When a sheet of MnBi2P2I2 (space group R-3m) (2 layers) is calculated with rev-vdW-DF2, the largest spin moment on one atom is 4.067 μB.

When the tetragonal chromium niobate(1 1 0) surface (space group I4₁md) (4.7 Å film) is calculated with PBE, the largest spin moment on one atom is 2.275 μB.

We ran r²SCAN on a nanosheet of H₂FeO₂ (remark: doubtful: the moment doesn't fit the electron count, so bands are partly filled on this k-mesh) and found that its largest spin moment on one atom is 3.713 μB.

When the (0 0 1) surface plane of monoclinic potassium manganese sulfide (KMnS₂) (space group C2/c) (12.2 Å film) is calculated with RPBE+U, the largest spin moment on one atom is 4.075 μB.

When monoclinic H₁₂CrN₄Cl₂I (space group C2/m) is calculated with LDA, the largest spin moment on one atom is 3.116 μB.

We ran r²SCAN on a film with its surfaces parallel to the (0001) planes of cerium(III) oxide (about 12 Å thick, with S for the outermost O) and found that its largest spin moment on one atom is 0.949 μB.

We ran r²SCAN on V2AlGaO6 (space group R3) and found that its largest spin moment on one atom is 1.852 μB.

When rhombohedral SbFeO₃ (space group R3c) is calculated with PBE, the largest spin moment on one atom is 3.884 μB.

When trigonal CrPCl (space group P3m1) is calculated with LDA, the largest spin moment on one atom is 2.153 μB.

When a neutral Hf-site vacancy in tetragonal hafnium zirconium selenide (HfZrSe₄) (space group I-4m2) (30-atom cell) is calculated with TPSS, the largest spin moment on one atom is 0.000 μB.

When a neutral Ge antisite on the In site (site 2 of 3) in trigonal GeIn₃SbSe₇ (space group P3m1) (36-atom cell) is calculated with HSE06, the largest spin moment on one atom is 0.146 μB.

When monoclinic iron nickel oxide (FeNi₅O₆) (space group C2/m) is calculated with PBE (remark: not the ground state), the largest spin moment on one atom is 3.592 μB.